Computed values

formula, space group, case, experiment, functional, result
sellaite (MgF2), -, -, -, r²SCAN, fixed-lattice dE_VBM/dT at 300 K 0.59 meV/K; ZPR_v at fixed lattice constants 530 meV; VB edge energy shift ΔEv at 300 K excluding lattice expansion 607 meV
Ba2Y(BO3)2Cl, P2_1/m, 300 K, -, r²SCAN, median MFP of heat-carrying phonons 13 nm; median phonon group velocity (heat-carrying modes) 2.2 km s⁻¹; median lifetime of heat-carrying phonons 5.2 ps
YInS3, P2_1/m, 300 K, -, r2SCAN+rVV10, intragrain lattice thermal conductivity along a for a grain size of 100 nm 0.77 W m-1 K-1; κL along b in a single 100 nm grain 1.6 W m-1 K-1; intragrain lattice thermal conductivity along c for a grain size of 100 nm 0.93 W m-1 K-1
C15 ScAl2, -, -, superconducting temperature = 1.02 K (C15 (Cu2Mg type)), r²SCAN, electron-phonon interaction constant λel-ph 0.25; share of the total EPC constant due to the three lowest-frequency phonon branches 18 %; superconducting transition temperature 0.00 K; superconducting critical temperature Tc (anisotropic calculation) 0.00 K; electronic specific heat coefficient γ including electron-phonon enhancement 4.9 mJ/(K² mol of formula units); total DOS at the Fermi level (both spins) 0.56 per eV per atom